Simulation summary

TM predicts that the (11-20) surface of SrPdP (P63/mmc) (10.2 Å film) (remark: doubtful: it includes the strain energy of another functional's geometry) has an E$_{surf}$ of 1.23 J/m². MACE-MPA-0 (machine-learned potential) predicts that the (11$\bar{2}$0) surface of In$_2$AuNiPd (P3m1, No. 156) (4.3 Å thick layer) has an E$_{surf}$ of 0.79 J/m². r²SCAN predicts that neutral C on the N site (C$_\text{N}$) (site 1 of 2) in Nb$_2$Zr$_4$C$_3$N$_3$ (C2/m, No. 12) (36-site supercell, all Δμ = 0 relative to the elemental phases) has a defect formation enthalpy ΔH$_f$ of 1.79 eV. HISS predicts that the (010) surface of Bi2S2Se (Immm) (13.8 Å film) has an electron affinity (EA) of 4.18 eV. r²SCAN gives the (0001) surface of Sn$_2$V (P6$_2$22, No. 180) (4.9 Å thick layer) an E$_{surf}$ of 0.66 J/m². MGGAC predicts that substitutional Ga on the Al site (Ga$_\text{Al}$) in AlMn (P4/mmm, No. 123) (dopant: Ga, 25%) has a density of electronic states g(E) within roughly 0.4 eV on either side of the Fermi level of 0.527 states/eV per atom, a spin polarization near the Fermi level of -38.82 %, a net spin magnetic moment per cell of 10.7 μ_B and a maximum local spin moment of 2.823 μ_B. r²SCAN gives a neutral Ag vacancy (site 2 of 2) in CaAg2TeSe4 (Imma) (32-atom cell) an avg. 1NN radial relaxation around the defect (+ outward, − inward) of 0.069 Å and a maximum host-atom displacement of 0.087 Å. r²SCAN predicts that the (100) surface of CsHO (Pnma, No. 62) (8.8 Å thick layer) has an ionization energy of 3.77 eV. r²SCAN predicts that substitutional S on the N site (S$_\text{N}$) (next to 3 Hf and 3 Sc) in TaHf$_3$Sc$_4$N$_8$ (R$\bar{3}$m, No. 166) (sublattice concentration 1/16) has a length of lattice vector a of 6.397 Å, a lattice parameter c of 15.75 Å, a mean dopant-site bond length (CN = 6) of 2.403 Å and a relative change in mean atomic volume of 2.965 %. r²SCAN gives GaNb$_2$C MAX phase a mean atomic volume of 14.5 Å³ per atom. r2SCAN+rVV10 gives the (0001) surface of CuNi$_3$Co$_2$ (P$\bar{3}$m1, No. 164) (6.1 Å thick layer) a net magnetization of 1.02 Bohr magnetons per atom. r²SCAN gives V4Cr3Ir (P4/mmm) a density of electronic states g(E) within roughly 0.4 eV on either side of the Fermi level of 0.567 states/eV per atom. GGA-PBEsol predicts that the (100) surface of AlCu$_3$Ti$_2$ (Cmmm, No. 65) (8.3 Å thick layer) has an E$_{surf}$ of 1.83 J/m². HSE gives a (100) film of K2PdS2 (about 9 Å thick) a work function φ of 2.58 eV. r²SCAN predicts that a (001) film of Hf2CoNi6 (about 12 Å thick (on the ordered crystal's own axes), with Ru for the outermost Ni) has a work function φ of 5.10 eV. r2SCAN-L predicts that a freestanding sheet of TaScS$_4$ (P2/m, No. 10) (number of layers: 2) has an ionization energy of 6.21 eV. HISS gives the (100) surface of Zn$_3$Sr (Pmmn, No. 59) (6.4 Å thick layer) (remark: doubtful: it includes the strain energy of another functional's geometry) an E$_{surf}$ of 0.74 J/m². r²SCAN predicts that a neutral Zr-on-Hf antisite (site 2 of 2) in Hf4ZrTiN6 (P3) (36-atom cell) has a density of electronic states g(E) within roughly 0.4 eV on either side of the Fermi level of 0.268 states/eV per atom. GGA-PBEsol predicts that Au substituting for Co in PtCoO2 (R-3m) (1 in 7) has a substitution energy of 5.51 eV. SevenNet-l3i5 (machine-learned potential) predicts that a neutral Mg-on-Zn antisite in Mg3ZnO4 (Imm2) (32-atom cell, from the pure elements) has a defect formation enthalpy ΔH$_f$ of -2.55 eV. BEEF-vdW predicts that Sn substituting for In in CaAu2In (P63/mmc) (1 in 8) (remark: doubtful) has a substitution energy of 0.07 eV. r2SCAN+SOC gives La2PtSi2 (C2/m) a density of electronic states g(E) within roughly 0.4 eV on either side of the Fermi level of 0.564 states/eV per atom. r2SCAN+rVV10 gives a freestanding sheet of Ga$_2$In$_4$Te$_3$Se$_3$ (Cm, No. 8) (layer number N = 1) (remark: doubtful) an ionization energy of 5.48 eV. GGA-PBEsol predicts that the (100) surface of MgK$_2$GeS$_4$ (I$\bar{4}$2m, No. 121) (11.4 Å thick layer) has an ionization energy of 6.10 eV.